First-principles data

crystal, space group, case, method, result
CaVSi4O11, Pna2_1, -, r2SCAN+U, atomic volume 15.3 Å³/atom
Fe4Co5, I4/mmm, elements: metals, r²SCAN, ΔE for the lowest-energy site swap of two unlike atoms 0.44 eV
Sc3AlO6(111) slab, Ia-3, -, r²SCAN, semilocal ionization energy 6.66 eV; electron affinity Eea calculated with a semilocal XC functional 2.97 eV
ordered Mg0.5Cd0.5O, I-42d, -, HSE06, calculated direct band gap 2.65 eV